With r2SCAN meta-GGA, we obtain for Zn2P2Se6 (R-3, #148) (remark: or more) a largest principal effective mass of holes of 50 mₑ.
With r2SCAN meta-GGA, we obtain for calcite-type GaBO3 (R-3c) a largest principal effective mass of holes of 3.39 mₑ, an energy separation to the next band at the valence band maximum of 0.00 eV, a smallest vertical gap to the next band up among states near the conduction band edge of 2.19 eV and a minimum splitting between the top two valence bands near the VBM of 0.00 eV.
With r2SCAN meta-GGA, we obtain for Tl4GeO4 (I41/a) a largest principal effective mass of holes of 1.50 mₑ, an energy separation to the next band at the valence band maximum of 0.89 eV, a smallest vertical gap to the next band up among states near the conduction band edge of 0.05 eV, a minimum splitting between the top two valence bands near the VBM of 0.53 eV, a magnitude of the exchange splitting of the conduction band edge of 0.00 eV and a splitting between the spin-up and spin-down valence band maxima of 0.00 eV.
Calculations on Na2ZnGeO4 (Pc, #7) with r2SCAN meta-GGA yield a largest principal effective mass of holes of 22.05 mₑ, an energy separation to the next band at the valence band maximum of 0.20 eV, a smallest vertical gap to the next band up among states near the conduction band edge of 3.26 eV and a minimum splitting between the top two valence bands near the VBM of 0.00 eV.
With r2SCAN meta-GGA, we obtain for LiBeScN2 (P3m1, #156) a largest principal effective mass of holes of 1.11 mₑ, an energy separation to the next band at the valence band maximum of 0.00 eV, a smallest vertical gap to the next band up among states near the conduction band edge of 2.77 eV and a minimum splitting between the top two valence bands near the VBM of 0.00 eV.
Calculations on Li2Be2SiTe5 (C2) with r2SCAN meta-GGA yield a largest principal effective mass of holes of 2.17 mₑ, an energy separation to the next band at the valence band maximum of 0.19 eV, a smallest vertical gap to the next band up among states near the conduction band edge of 0.58 eV and a minimum splitting between the top two valence bands near the VBM of 0.13 eV.
Calculations on SrBeI4 (I41/a) with r2SCAN+rVV10 yield a largest principal effective mass of holes of 7.62 mₑ, an energy separation to the next band at the valence band maximum of 0.00 eV, a smallest vertical gap to the next band up among states near the conduction band edge of 0.48 eV, a minimum splitting between the top two valence bands near the VBM of 0.00 eV, a magnitude of the exchange splitting of the conduction band edge of 0.00 eV and a splitting between the spin-up and spin-down valence band maxima of 0.00 eV.
Calculations on TlSe-type TlInS2 (I4/mcm) with r2SCAN+rVV10 yield a largest principal effective mass of holes of 1.85 mₑ, an energy separation to the next band at the valence band maximum of 1.17 eV, a smallest vertical gap to the next band up among states near the conduction band edge of 1.72 eV, a minimum splitting between the top two valence bands near the VBM of 1.08 eV, a heavier-carrier mean m* of 0.57 mₑ and a contrast between electron and hole directions of 8.8.
Calculations on Rb2SeCl6 (Fm-3m, #225) with r2SCAN+rVV10 yield a largest principal effective mass of holes of 2.27 mₑ, an energy separation to the next band at the valence band maximum of 0.75 eV, a smallest vertical gap to the next band up among states near the conduction band edge of 1.00 eV, a minimum splitting between the top two valence bands near the VBM of 0.33 eV, a magnitude of the exchange splitting of the conduction band edge of 0.00 eV and a splitting between the spin-up and spin-down valence band maxima of 0.00 eV.
Calculations on Mn3GeS4 (Pm-3m, #221) with r2SCAN meta-GGA yield a largest principal effective mass of holes of 0.09 mₑ, an energy separation to the next band at the valence band maximum of 1.71 eV, a smallest vertical gap to the next band up among states near the conduction band edge of 0.00 eV and a minimum splitting between the top two valence bands near the VBM of 1.61 eV.
With r2SCAN+rVV10, we obtain for Cd3In2Te5Cl2 (Pmma, #51) a largest principal effective mass of holes of 27.99 mₑ, an energy separation to the next band at the valence band maximum of 0.01 eV, a smallest vertical gap to the next band up among states near the conduction band edge of 0.24 eV, a minimum splitting between the top two valence bands near the VBM of 0.00 eV, a magnitude of the exchange splitting of the conduction band edge of 0.00 eV and a splitting between the spin-up and spin-down valence band maxima of 0.00 eV.
With r2SCAN meta-GGA, we obtain for MgGeO3 (C2/m) a largest principal effective mass of holes of 5.32 mₑ, an energy separation to the next band at the valence band maximum of 0.46 eV, a smallest vertical gap to the next band up among states near the conduction band edge of 1.86 eV, a minimum splitting between the top two valence bands near the VBM of 0.16 eV, a magnitude of the exchange splitting of the conduction band edge of 0.00 eV and a splitting between the spin-up and spin-down valence band maxima of 0.00 eV.
Calculations on LiZn2BO4 (Pmn21) with r2SCAN meta-GGA yield a largest principal effective mass of holes of 4.13 mₑ, an energy separation to the next band at the valence band maximum of 0.42 eV, a smallest vertical gap to the next band up among states near the conduction band edge of 3.18 eV and a minimum splitting between the top two valence bands near the VBM of 0.28 eV.
Calculations on Rb2AuSb (Cmcm, #63) with r2SCAN+rVV10 yield a largest principal effective mass of holes of 2.95 mₑ, an energy separation to the next band at the valence band maximum of 0.94 eV, a smallest vertical gap to the next band up among states near the conduction band edge of 0.36 eV and a minimum splitting between the top two valence bands near the VBM of 0.50 eV.
With r2SCAN+D4, we obtain for Li2BiO2(OH) (P21/m, #11) (remark: or more) a largest principal effective mass of holes of 50 mₑ.
With r2SCAN meta-GGA, we obtain for BeGeN2 (Pmc21) a largest principal effective mass of holes of 1.90 mₑ, an energy separation to the next band at the valence band maximum of 0.08 eV, a smallest vertical gap to the next band up among states near the conduction band edge of 0.43 eV and a minimum splitting between the top two valence bands near the VBM of 0.00 eV.